NiSc₃C₄ (No. 71) by LDA → bulk modulus B0 204 GPa
CoFeP₂ (No. 31) by r²SCAN → ρλ figure of merit 21.3 10⁻¹⁶ Ω m², resistivity × electron MFP, best axis 12.7 10⁻¹⁶ Ω m², ρλ along the worst axis 39.7 10⁻¹⁶ Ω m², spin polarization of the current (negative for minority spin) 0.00 %
Pt₂Te₃ (0001) (No. 166) by r2SCAN+D4 → E_surf 0.22 J/m2
TeSe2 (P2/c), (012) surface by r²SCAN (remark: perhaps lowered by a distortion) → E_surf 0.10 J/m2
Ag4Zn (P213) by r2SCAN, quasi-harmonic to first order → average linear CTE at 300 K (r2SCAN) 21.1 ppm/K, r2SCAN Grüneisen parameter γ at 300 K 2.60, isochoric temperature derivative of pressure at 300 K from r2SCAN 6.27 MPa/K
MgAc₂O₄ (No. 139) by r²SCAN → bulk modulus B0 125 GPa
Mo₆Nb₈O₇ (No. 123) by HSEsol → E_f -1.44 eV atom⁻¹
Be5Te4Se (I-4) by r2SCAN+rVV10 → calculated band gap 2.39 eV
Zr₃Sc₄O₁₂ (No. 2) by r²SCAN → total magnetic moment per atom 0.00 Bohr magnetons per atom
Ni6GeO8 (Fm-3m) by r2SCAN+U+rVV10 → total magnetic moment per atom 0.00 Bohr magnetons per atom
Ta₂O₃F₃ (No. 199) by r²SCAN → cell volume per atom 15.5 Å³/atom
hexagonal TaSi₂ (101̄2) by r2SCAN+rVV10 → vacuum work function 4.92 eV; vs experiment: TaSi2 (P6222): work function = 4.71 eV (298 K)